## GaInS2 (space group R3m)
MACE-MPA-0 (machine-learned potential) results
formation energy per atom: -0.44 eV per atom